formula	symmetry	case	method	remark	result
Ni2WCu	P4/mmm	-	PET-OMAD-S (machine-learned potential)	without LO-TO splitting	highest-frequency Γ mode without LO–TO splitting 266 cm^-1
ordered Mg0.25Zn0.75ZrRh	I4mm, tetragonal	-	hybrid DFT (HSE06)	-	computed electronic band gap 0.0 eV
GaLiSSe	R3m, rhombohedral	-	rVV10	-	average volume per atom 20 Å³/atom
SnBi2CaO6	R3, rhombohedral	+1% [11-20] uniaxial strain, lateral dimensions fixed	r2SCAN+D3(BJ)-ATM	-	mean high-frequency relative permittivity 4.997; polarization-averaged long-wavelength refractive index 2.236
Ba2Sb2O2Te3	C2/m, monoclinic	-	DFT (r2SCAN)	doubtful	direction-averaged hole mass mh (harmonic mean) 0.250 m_e
ZnRhMg	Pm, monoclinic	-	AM05	-	density of states within about 0.2 eV of the Fermi energy 0.330 states/eV per atom
InBSb2	P-4m2, tetragonal	-2% [100] uniaxial strain	DFT (r2SCAN)	-	lowest zone-centre optic mode frequency (negative when imaginary) 25.62 cm^-1
CuLuO2	P6_3/mmc, hexagonal	biaxially strained by -1% in the (10-10) plane	r2SCAN+D3(BJ)-ATM	without LO-TO splitting	highest-frequency Γ mode without LO–TO splitting 769 cm^-1
Hg2ZnTe3	I-4m2, tetragonal	-	DFT (PBEsol)	doubtful: two programs disagree under PBEsol	κL along the c axis at room temperature 1.181 W/mK
Ti3NbC2N2	P4mm	-	optB86b-vdW	-	density of states within about 0.2 eV of the Fermi energy 0.393 states/eV per atom
PdTe2Se3	Pm, monoclinic	-	DFT (LDA)	-	E_form -0.2 eV per atom
TlCaO6I	P312, trigonal	-	hybrid DFT (HSE06)	-	computed min. direct gap 3.383 eV
ordered Cd0.2Zn0.8Se0.4Te0.6	R3m, rhombohedral	-	optB88-vdW	-	effective mass of electrons 0.06 m_e
Fe4As3PTe4	P1	-	DFT (LDA)	doubtful: it includes the strain energy of another functional's geometry	ΔE_mix vs. P21/c FePTe and P21/c FeAsTe 5.448 meV/atom
ordered GeS0.5Se1.5	Pmn2_1, orthorhombic	-	r2SCAN+D3(BJ)	-	average volume per atom 22 Å³/atom
W3TaB4	Pmm2, orthorhombic	-	DFT (r2SCAN)	-	average volume per atom 11 Å³/atom